Computed values

With SevenNet-l3i5 (machine-learned potential), we obtain for Hf4S4Te3Se [No. 1] (remark: doubtful: it includes the strain energy of another functional's geometry) an energy of mixing from HfSSe and HfSTe in the C2/m structure of 2.188 meV/atom.